Simulation summary

the reaction RuO3* → RuO2* + O* on Ru(0001) precovered with 5.9 I per nm², 1.02 nm² cell by optB88-vdW//rev-vdW-DF2 (remark: this method puts whole depositions too far uphill) → energy of reaction with all species adsorbed separately -1.13 eV